Computed values

Q: What does MACE-MPA-0 (machine-learned potential) give for LiBaP in P-6m2?
A: The volume per atom is 26 Å^3/atom.

Task: estimate the PBEsol+DMFT result for Zr4VIrGa2 in I4/mmm.
Answer: largest local d moment surviving at long times in the paramagnet 0.507 μ_B, largest unscreened (instantaneous) d-shell local moment 1.873 μ_B and quasiparticle mass renormalisation 1.162

Task: estimate the TASK result for the (1 1 0) surface of monoclinic ULi2Br6 in C2/m (11.4 Å thick film).
Answer: magnetic moment 0.2 μB/atom

Q: What does optB88-vdW give for a rhombohedral nickel telluride NiTe(11-20) slab in R3m, no. 160 (10.3 Å thin film)?
A: The DOS near E$_F$ (about ±0.2 eV) is 0.616 states/eV per atom.

Task: estimate the HSE06 result for Ru2Co2CuAl5 in P4/mmm (remark: doubtful: it includes the strain energy of another functional's geometry).
Answer: formation energy -0.6 eV per atom

Q: What does PBEsol give for rhombohedral zirconium indium carbide Zr$_6$InC in R-3, no. 148?
A: The volume per atom is 20 Å^3/atom.

Task: estimate the PBEsol+DMFT result for the (10-10) face of trigonal Pt$_2$PdSn$_6$ intermetallic in P-3m1, no. 164 (3.9 Å thin film).
Answer: largest local d moment surviving at long times in the paramagnet 0.000 μ_B, largest unscreened (instantaneous) d-shell local moment 0.693 μ_B and quasiparticle mass renormalisation 1.002

Task: estimate the r2SCAN result for the (11-20) surface of MnCuGa in P-6m2 (10.2 Å film).
Answer: electron work function 4.6 eV

Q: What does SevenNet-l3i5 (machine-learned potential) give for the Si$_{Rh}^{0}$ defect in tetragonal titanium rhodium silicide TiRh$_2$Si in I4/mmm, no. 139 (32-atom cell, chemical potentials of the pure elements)?
A: The defect formation energy is 1.0 eV.

Task: estimate the LDA result for triclinic SnCd$_6$Si$_5$P$_9$As$_3$ in P1, no. 1 (distant dopant pair).
Answer: calculated widest DOS gap near the Fermi level E$_F$ 1.090 eV and calculated highest occupied to lowest unoccupied eigenvalue gap 1.090 eV

Q: What does MVS give for the Nb$_{V}$ defect in trigonal uranium vanadium oxide UV$_2$O$_6$ in P-31m, no. 162 (25% Nb substitution) (remark: doubtful)?
A: The DOS near E$_F$ (about ±0.4 eV) is 0.726 states/eV per atom, the spin polarization near E$_F$ is 24.26 %, the net magnetic moment of the simulation cell (spin only) is 0.862 μ_B and the largest on-site spin moment is 1.592 μ_B.

Q: What does r2SCAN give for ZrTi3Sb2P2 in P3m1?
A: The unit-cell parameter a is 3.695 Å and the lattice constant c is 12.74 Å.

Task: estimate the HISS result for the (11-20) surface of Bi2AsSe in R-3m (10.2 Å film).
Answer: DOS near E$_F$ (about ±0.2 eV) 0.164 states/eV per atom

Q: What does r2SCAN give for the Hf$_{Zr}$ defect in rhombohedral zirconium zinc nitride Zr$_2$ZnN in R-3m, no. 166 (1 out of 14)?
A: The ΔE$_{sub}$ is 0.0 eV.

Task: estimate the r2SCAN result for the Co$_{Os}$ defect in rhombohedral lithium osmium hydride Li$_4$OsH$_6$ in R-3c, no. 167 (1 out of 4).
Answer: average nearest-neighbor distance at the 6-coordinate dopant site 1.607 Å

Q: What does r2SCAN give for the Al$_{Pt}$ defect (site 1 of 4) in tetragonal RuPt$_9$Pd$_2$ intermetallic in P4/mmm, no. 123 (1 out of 18)?
A: The ΔE$_{sub}$ is -2.6 eV.